Calculated properties

r2SCAN run on monoclinic PtCu2 (space group No. 11) finished: formation energy from the elements = -0.14 eV/atom
PBE+D3(BJ) run on VSnS2Se2 (space group Pm), sheet, 2 layers finished: avg. NN distance rNN = 2.451 Å, geometric thickness (center to center of the outermost atoms) = 8.755 Å, average layer-to-layer distance = 5.771 Å
r2SCAN run on tetragonal BaSrAlNbO6 (space group No. 139) finished: formation energy from the elements = -3.20 eV/atom
r2SCANh run on tetragonal HfSnO4 (space group No. 115) finished: calculated maximum bandgap in the neighbourhood of the Fermi energy = 3.309 eV, calculated energy separation between the highest filled and lowest empty states = 3.309 eV
vdW-DF run on tetragonal CsK3I2Br2 (space group No. 139) finished: cell volume per atom = 45.5 A^3/atom
PBE run on hexagonal BaPt5 (space group No. 191) finished: cell volume per atom = 19.7 A^3/atom
rev-vdW-DF2 run on rhombohedral HfZrCN (space group No. 160), (11-20) surface, thickness t = 9.7 Å finished: average DOS within approximately ±0.2 eV of the Fermi level = 0.380 states/eV per atom
PBEsol run on orthorhombic Mg2ZnHgSTe3 (space group No. 25) finished: hole effective mass mh* harmonically averaged over directions = 0.505 m_e, G_VRH = 15.34 GPa, VRH Young's modulus = 41.17 GPa, ω_max(Γ) of the simulation cell = 328.0 1/cm, Mg2Hg2STe3–Mg2Zn2STe3 mixing energy (Pmm2 endmembers as reference) = -0.999 meV/atom, Poisson's ratio from the Hill-averaged bulk and shear moduli = 0.342
PBE run on RbBa2PCl2 (space group P-6m2), (11-20) surface, 6.7 Å film finished: calculated smallest valence-to-conduction band gap at the same k-point = 0.440 eV
LDA run on trigonal Ge2SeTe (space group No. 156), neutral vacant Ge site (Va_Ge) (site 6 of 6), vs. pure elements, 36 atoms/cell (remark: doubtful: it includes the strain energy of another functional's geometry) finished: formation energy = 1.00 eV
r2SCAN run on orthorhombic MoFe2B4 (space group No. 71), (001) surface, thickness t = 18.8 Å (remark: doubtful) finished: work function = 4.36 eV
PBE run on trigonal Ta2ZnS4 (space group No. 164), sheet, number of layers: 2 (remark: doubtful) finished: average DOS within approximately ±0.2 eV of the Fermi level = 0.104 states/eV per atom
PBEsol run on orthorhombic WMo (space group No. 65) finished: average DOS within approximately ±0.2 eV of the Fermi level = 0.545 states/eV per atom
LDA run on rhombohedral Li2TaNbO6 (space group No. 146), Ti on the Ta site (Ti_Ta), 1 in every 4 substituted finished: unit cell dimension a = 5.065 Å, lattice constant c = 13.67 Å, avg. dopant–NN distance (6 neighbors) = 1.955 Å, volume change per atom = -0.619 %
PBE+D3(BJ) run on monoclinic Si2SeS3 (space group No. 8) finished: hole effective mass mh* harmonically averaged over directions = 1.531 m_e, SiSe2–SiS2 mixing energy (Ibam endmembers as reference) = 3.668 meV/atom
revTPSS run on cubic MgO2 (space group No. 205), neutral interstitial Li atom (Li_i), 24-site supercell, μ_Mg at the Mg-rich limit (remark: doubtful: it includes the strain energy of another functional's geometry) finished: formation energy = 1.80 eV